Computed values

tetragonal SrTiO3 (I4/mcm), Zn on Ti's site, charge -1, spin 1/2, about C1 symmetry / HSE06 (remark: this charge is never the stable one; some of the distortion may be the host's own) / total oxygen spin population 1.04 electrons / total strontium spin population -0.01 electrons / total titanium spin population -0.05 electrons / total zinc spin population 0.02 electrons